{"formula": "bilayer of GaSe-type Ga2SeTe (Se-Ga-Ga-Te from the bottom) in AbbA CaaC stacking", "case": "sites lettered from the bottom, anions in capitals", "xc": "optB86b-vdW", "remark": "not checked against measurements", "electrostatic potential step (vacuum above minus below) [mV]": 685.0, "interlayer shear mode of rigid layers [cm-1]": 12.2, "interlayer breathing mode of rigid layers [cm-1]": 23.1}